r2SCAN meta-GGA gives TiCoCuSn (F-43m) a closest Co–Sn contact distance of 2.65 Å, a closest Ti–Co contact distance of 2.65 Å and a closest Ti–Cu contact distance of 2.65 Å. r2SCAN meta-GGA gives Zr3Ni3Zn (Cmcm) a shortest Ni–Ni distance of 2.40 Å, a closest Ni–Zn contact distance of 2.43 Å and a closest Zr–Ni contact distance of 2.56 Å. r2SCAN meta-GGA gives La8Sn5P (I-4) a closest La–P contact distance of 3.07 Å and a closest La–Sn contact distance of 3.23 Å. r2SCAN meta-GGA gives La6GaAl2 (Immm) a shortest Al–Al distance of 2.62 Å, a closest La–Al contact distance of 3.16 Å and a closest La–Ga contact distance of 3.25 Å. r2SCAN+U predicts that CaLaFeMoO6 (Pc) has a closest Fe–O contact distance of 1.99 Å, a closest Mo–O contact distance of 1.99 Å, a closest Ca–O contact distance of 2.37 Å and a closest La–O contact distance of 2.39 Å. r2SCAN meta-GGA gives half-Heusler MgPdSb a closest Mg–Pd contact distance of 2.73 Å and a closest Pd–Sb contact distance of 2.73 Å. r2SCAN meta-GGA predicts that BaCo2Ga3 (Cmcm) has a closest Co–Ga contact distance of 2.47 Å and a closest Ba–Ga contact distance of 3.33 Å. r2SCAN meta-GGA gives LaNiHf2N4 (Cmcm) a closest Ni–N contact distance of 1.95 Å, a closest Hf–N contact distance of 2.13 Å and a closest La–N contact distance of 2.45 Å.